{"compound": "amorphous In-Ga-Zn oxide (In:Ga:Zn = 1:1:2)", "system": "In atom (bonded to 5 O; 3.54 Å from the defect) at an O vacancy holding one H (charge -1; as H on metal; the missing O was bonded to 1 In and 2 Zn; nearest metals Zn at 1.9 Å, Zn at 2.3 Å, Zn at 2.9 Å, In at 2.9 Å and Zn at 3.3 Å)", "method": "r2SCAN", "remark": "not checked against measurements; a learned potential made the glass; it may ionize in a larger cell; metals trap two of the electrons, and in HSE06 such forms are almost never as stable as charge +1; includes a lasting rearrangement of the glass; without the cell's charged background, about 0.2 eV higher per unit of positive charge; with the core hole its sign may differ", "initial-state In 1s binding-energy shift (relative to its element's mean in the defect-free film) [eV]": 0.12, "initial-state In 1s binding-energy shift (relative to the same atom without the defect) [eV]": 0.04}
{"compound": "platinum silicide", "space_group": "Pnma", "system": "self-supporting film (orientation (100), thickness 0.56 nm), 8 atomic layers, both faces Si-terminated and cut 0.96 Å above the next Pt layer, 300 K, current along [010]", "method": "r2SCAN", "remark": "not checked against measurements", "ballistic conductance per width [G₀/nm]": 5.64, "ballistic conductance per cross-sectional area [×10¹⁵ S/m²]": 0.779, "ratio to the bulk's ballistic conductance per area": 1.81, "ratio to the bulk's conductivity (at the same constant relaxation time)": 1.38}
{"compound": "Al3Li", "space_group": "Pm-3m", "system": "Al vacancy", "method": "r2SCAN", "remark": "not checked against measurements; its lowest form is Li vacancy plus Li on Al's site", "migration volume [Å³]": 2.9, "Vineyard attempt frequency [THz]": 8.2, "magnitude of the saddle's imaginary frequency [THz]": 3.4}
{"compound": "reaction H2* + F* → HF* + H* on Ru/Si-terminated CsCl-type RuSi(110)", "method": "r2SCAN+rVV10//rev-vdW-DF2", "remark": "not checked against measurements", "reaction energy (each species adsorbed separately) [eV]": 0.84}
{"compound": "gas-phase dissociation Ta(NtBu)(NMe2)3⁻ → Ta(NtBu)(NMe2)2⁻ + NMe2", "method": "ωB97M-V//ωB97X-D3(BJ)", "remark": "not checked against measurements; the ion is at best metastable", "dissociation energy at 0 K [eV]": 3.15}
{"compound": "gaseous Zr(MeCp)⁻", "system": "triplet, anion of: (methylcyclopentadienyl)zirconium", "method": "B2GP-PLYP-D3(BJ)//ωB97X-D3(BJ)", "electronic energy of the quintet relative to the triplet [eV]": 0.34}
{"compound": "amorphous In-Ga-Zn oxide (In:Ga:Zn = 1:2:1)", "system": "Ga atom (bonded to 4 O at 1.80 to 1.90 Å), defect-free, quenched sample 4", "method": "HSE06 on r2SCAN geometries", "remark": "such values missed their lab check; a learned potential made the glass; the sign means little, as η is near 1", "quadrupole coupling C_Q of ⁷¹Ga [MHz]": -19.2}
{"compound": "the reaction Co(acac)* → Co* + acac* on Si-terminated CoSi2(111)", "system": "acac: acetylacetonate", "method": "harmonic transition-state theory on RPBE//rev-vdW-DF2", "remark": "the barrier may be too low, as DFT didn't follow the whole path", "log10 of the forward rate constant in s⁻¹ (200 °C)": 10.4, "log10 of the forward rate constant in s⁻¹ (300 °C)": 11.0, "log10 of the forward rate constant in s⁻¹ (400 °C)": 11.5, "log10 of the backward rate constant in s⁻¹ (300 °C, per site at unit coverages)": 8.2}
{"compound": "CH2N* dissociation to HCN* + H* at the (0001) surface of cobalt", "method": "optB88-vdW//rev-vdW-DF2", "remark": "not checked against measurements", "reaction energy (each species adsorbed separately) [eV]": -0.11}
{"compound": "F-for-O substitution in amorphous In-Zn oxide with 5 In to every 1 Zn", "system": "charge +1, as a fluoride ion, with F bonded to Zn at 1.93 Å, In at 2.09 Å", "method": "r2SCAN", "remark": "a learned potential made the glass", "highest harmonic wavenumber of the defect's atoms, with the host held [cm-1]": 476, "Bader charge of that F [e]": -0.78}
{"compound": "adsorbate-free Mo(110)", "system": "reaction AlHMe2 → AlMe2* + H* (dissociative adsorption), 1.12 nm² cell", "method": "r2SCAN+rVV10", "zero-point correction to the activation barrier (from the adsorbed state) [eV]": -0.06, "zero-point correction to the transition-state energy (relative to the separated reactants) [eV]": -0.03, "zero-point correction to the adsorption energy before reaction [eV]": 0.04, "zero-point correction to the reaction energy (from the separated reactants to the product) [eV]": 0.02}
{"compound": "α-aluminum oxide", "system": "point defect Se_O, net spin 0 μB at charge +4 and 1 μB at charge +3", "method": "DD-r2SCAN", "remark": "it has rearranged away from the named sites; one charge is never the lowest (negative U); an unsure charge correction", "transition level above valence band (+4/+3) [eV]": 4.27, "transition level below conduction band (+4/+3) [eV]": 5.87}
{"compound": "breakup of adsorbed BOC(CF3)(CHC(CF3)(O)) into surface-bound hfac and one B adatom on the rhodium (211) surface", "system": "hfac: hexafluoroacetylacetonate", "method": "rev-vdW-DF2", "remark": "the barrier may be too low, as DFT didn't follow the whole path", "B-O distance in the transition state (breaking bond) [Å]": 2.39, "magnitude of the transition state's imaginary frequency (rigid slab) [cm-1]": 50, "net Bader charge on the adsorbate in the transition state [e]": -0.53, "zero-point correction to the forward barrier [eV]": -0.03}
{"compound": "aqueous cleavage of the B-N bond of B(OH)2-NHBH2 (a cluster model of boron nitride) by acid hydrolysis with H3O⁺", "system": "3 further explicit waters, etchant at 1 mol/L, associative path", "method": "DLPNO-CCSD(T)/CBS//B3LYP-D4 plus ωB97M-V/SMD solvation", "remark": "this method missed its lab check; the change with temperature is unreliable; probably too high, as the hydronium must stay beside the bond", "log10 of the Eyring rate per bond in s⁻¹ (80 °C, 1 mol/L of etchant)": -4.5, "log10 of the Eyring rate per bond in s⁻¹ (160 °C, 1 mol/L of etchant)": -3.1}
{"compound": "Si(100)(2×1) with two H atoms per dimer (one on each Si)", "system": "etch step (*Si)SiBr3 → *SiBr + SiBr2(g) (SiBr2 leaving; once the site has reacted with 2 HBr), 1.18 nm² cell", "method": "HSE06-D3(BJ)//r2SCAN+rVV10 with a CCSD(T) cluster correction", "remark": "not checked against measurements; may include the relief of strain in an etched pit", "reaction energy (to the adsorbed products, before desorption) [eV]": 1.26}
{"compound": "zincblende gallium phosphide", "system": "point defect Sb_Ga, charge +2, no free-carrier scattering, 1e20 defects/cm³", "method": "r2SCAN + T-matrix and Boltzmann transport", "remark": "this method missed its lab check on dopants that give free carriers; the defect's scattering is probably a little low", "lattice thermal conductivity at 200 K [W/(m K)]": 83.1, "lattice thermal conductivity at 400 K [W/(m K)]": 44.5, "lattice thermal conductivity at 600 K [W/(m K)]": 30.6}
{"compound": "bare Ta(110)", "system": "surface Ta atom (bonded to H and 10 Ta, and to O of the adsorbate; level with the adsorbate-free surface's top heavy atom) beside reacted H2O (split into OH (on Ta) and H (on Ta)), coverage 0.81 per nm²", "method": "r2SCAN+rVV10", "remark": "other products may be lower", "bond length Ta-H [Å]": 2.01, "shortest bond length Ta-Ta [Å]": 2.80, "longest bond length Ta-Ta [Å]": 3.32, "bond length Ta-O (to the adsorbate) [Å]": 2.22}
{"compound": "dissociative electron capture by gaseous PtF3 to give PtF2 + F⁻", "method": "ωB97M-V//ωB97X-D3(BJ)", "remark": "not checked against measurements", "thermochemical threshold energy at 0 K [eV]": -1.05}
{"compound": "surface reaction Al(CH3CH(CH2)CH3)3Cl(ads) → Al(CH3CH(CH2)CH3)3(ads) + Cl(ads) on aluminum-terminated γ-TiAl(110)", "method": "rev-vdW-DF2", "remark": "this method puts whole depositions too far uphill", "reaction energy (each species adsorbed separately) [eV]": 0.20}
{"compound": "the reaction NH3* → NH2* + H* on Ir(111) precovered with 7.8 F per nm²", "system": "1.03 nm² cell", "method": "rev-vdW-DF2", "remark": "this method missed its lab check on clean surfaces' barriers; any barrier to entering the layer is left out", "energy of the transition state relative to the gas-phase reactant [eV]": -0.60}
{"compound": "a-InGaZnO4 (low density, 4.75 g/cc)", "system": "O atom (bonded to 2 Ga and 1 Zn; 2.87 Å from the defect) at an O vacancy (charge +2; the missing O was bonded to 1 In and 2 Zn; nearest metals In at 2.3 Å, Zn at 2.5 Å, Zn at 2.8 Å, Ga at 3.2 Å and Ga at 3.4 Å)", "method": "HSE06 on r2SCAN geometries", "remark": "such values missed their lab check; a learned potential made the glass", "quadrupole coupling C_Q of ¹⁷O [MHz]": 4.97}
{"compound": "silicon carbide", "space_group": "F-43m", "system": "sessile Lomer edge dislocation, Burgers vector 1/2⟨110⟩, line along ⟨110⟩, glide plane (001), core structure: 5/7 ring, dipole array with cores 15 Å apart", "method": "r2SCAN", "remark": "not checked against measurements; depends a little on where the elastic correction puts the line; the crystal between the cell's cores is strongly sheared", "core energy (core radius b, mean of the C and Si cores) [eV/Å]": 0.614}
{"compound": "Si dangling bond (backed by two Si and one O) with added H near the interface of HfO2/nitrided SiO2 on Si(001)", "system": "0.4 Å into the Si from interface 4, the lower (001) face of Si against SiO2", "method": "r2SCAN", "remark": "one site in one model; shallow levels aren't counted; a lower structure may be missing", "stable charge across the gap of Si [e]": 0.00}
{"compound": "CaAuIn2", "space_group": "Cmcm", "system": "r2SCAN structure, axes a < c < b", "method": "r2SCAN + spin-orbit coupling", "product ρλ of resistivity and mean free path (constant mean free path, along a) [×10⁻¹⁶ Ω m²]": 17.3, "product ρλ of resistivity and mean free path (constant mean free path, along b) [×10⁻¹⁶ Ω m²]": 24.4, "product ρλ of resistivity and mean free path (constant mean free path, along c) [×10⁻¹⁶ Ω m²]": 23.0, "product ρλ of resistivity and mean free path (constant mean free path, from the conductivity's mean over directions) [×10⁻¹⁶ Ω m²]": 21.1}